{"formula": "Ga2AlSb2As", "sg": "P3m1", "xc": "GW (G0W0@PBE)", "theoretical direct gap Eg,dir [eV]": 0.837}
{"formula": "rhombohedral YAl3O6", "sg": "R3", "xc": "HSE06 hybrid DFT", "theoretical direct gap Eg,dir [eV]": 6.809}
{"formula": "sphalerite (zinc sulfide)", "case": "+2% biaxial strain in the (001) plane, other dimensions held", "xc": "HSE06@PBE", "theoretical direct gap Eg,dir [eV]": 3.148, "expt.": "unstrained ZnS (sphalerite, F-43m): band gap 3.6 eV (at Γ)"}
{"formula": "monoclinic ordered Sn0.25Si0.75O2", "sg": "P2/m", "case": "+1.6% biaxial strain in the (001) plane", "xc": "PBE0@PBE", "theoretical direct gap Eg,dir [eV]": 5.567}